r2SCAN predicts that a nanosheet of HfSnS4 (hafnium tin sulfide) has an EA of 6.20 eV.
HSE06@PBE gives a nanosheet of O4SSn (biaxial in-plane strain ε = +1%) an EA of 3.15 eV.